Computed values

Formula & Space group & System & Method & Remark & Result \\
\hline
SiGe & Pmma & +1% biaxial strain in the (001) plane & Tersoff (force field) & - & E$_{strain}$ 1.973 meV per atom; average in-plane stress (tensile positive) 1.472 GPa \\
BaPb2As2O8 & P1 & -2% biaxial strain in the (010) plane & DFT (PBEsol) & - & reciprocal of the direction-averaged inverse hole effective mass 1.638 m0; E$_{strain}$ 4.542 meV per atom; average in-plane stress (tensile positive) -2.285 GPa \\
Co-Pd-Ni compound Co$_2$PdNi$_3$ & P3m1 & - & revTPSS & - & magnetization M 1.0 Bohr magnetons per atom \\
HfZrSi$_2$O$_8$ & C222 & - & r2SCAN meta-GGA & - & computed lowest direct bandgap 4.111 eV \\
Zn$_2$TiSnO$_6$ (zinc titanium tin oxide) & C2/m & - & DFT (PBE) & - & average electron effective mass 0.40 m0 \\
PbSiSb$_2$ & R3m & - & PET-OMat-S (machine-learned potential) & without LO-TO splitting & ω$_{max}$(Γ) 258 1/cm \\
ZnGa$_2$S$_4$ (zinc thiogallate) & Ama2 & - & HSE06@PBE & - & computed band-gap energy 2.4 eV \\
LiBGeO$_4$ & I$\bar{4}$ & biaxial ε$_∥$ = -1.2%, (001) plane & DFT (PBE) & - & computed band-gap energy 4.8 eV \\
GaSe (gallium(II) selenide) & - & two-dimensional crystal & HSE03 & - & computed lowest direct bandgap 2.580 eV \\
sulvanite-type Cu3TaSe4 & P-43m & - & r2SCAN meta-GGA & - & reciprocal of the direction-averaged inverse hole effective mass 0.649 m0 \\
GeSiO$_4$ & Cmmm & +2.4% strain applied along the [100] axis & DFT (PBE) & without LO-TO splitting & ω$_{max}$(Γ) 830 1/cm \\
MgZn$_5$O$_6$ (magnesium zinc oxide) & R3 & biaxial ε$_∥$ = -1%, (0001) plane & DFT (PBE) & - & cell length a 5.637 Å; cell parameter along the c axis 16.00 Å; ρ$_{calc}$ 5.059 g cm⁻³; average nearest-neighbor distance 1.988 Å; shortest O–X distance (X in the first shell) 1.975 Å; maximum distance from O to its first-shell neighbors 2.014 Å \\